orthorhombic La-Zr-Al compound LaZr2Al (Cmcm, no. 63) | MACE-MPA-0 (machine-learned potential) (remark: doubtful: the cell is unstable against strain in DFT) | bulk modulus: 61 GPa
Sr2AuAsO6 (C2/m), -1.5% biaxial strain in the (010) plane | MACE-MPA-0 (machine-learned potential) | volume: 13.6 Å³/atom
tetragonal Hf-Os-In compound Hf2OsIn (P4/mmm, no. 123) | SG4 | bulk modulus: 137 GPa
moganite (SiO2) (C2/c, no. 15), biaxially strained by -1.6% in the (010) plane | DFT-PBEsol | energy relative to the unstrained cell: 2.243 meV/atom | mean in-plane stress, positive in tension: -1.283 GPa